[PET-MAD-S 1.6 (machine-learned potential)] AgCu2Al2 (No. 127): compression modulus = 106 GPa